- Ba6HfO8 in Fm-3m, (410) surface: DFT (r2SCAN) surface energy per unit area 0.58 J m⁻²